Calculated properties

## non-crystalline InGaZnO4, O atom (bonded to 2 In, 1 Ga and 1 Zn; 3.16 Å from the defect) at an O vacancy (charge 0; the missing O was bonded to 3 In and 1 Ga; nearest metals In at 1.9 Å, In at 2.0 Å, In at 2.5 Å, Ga at 2.5 Å and Ga at 2.9 Å)
HSE06 on r²SCAN geometries results
remark: such values missed their lab check; a learned potential made the glass
oxygen-17 quadrupolar coupling C_Q: 3.11 MHz